Calculated properties

DFT-PBEsol run on Nb2TaO3 in P4/mmm finished: shear modulus = 166 GPa, Young's modulus E = 414 GPa